Calculated properties

1. intermetallic DyNiAl2 [Cmcm]: r2SCAN meta-GGA elastic shear modulus 64 GPa, elastic modulus 158 GPa
2. Ta2N3F [P-1]: the RPA on the rivals' mixture (on r2SCAN's orbitals) RPA energy relative to competing phases 23 meV per atom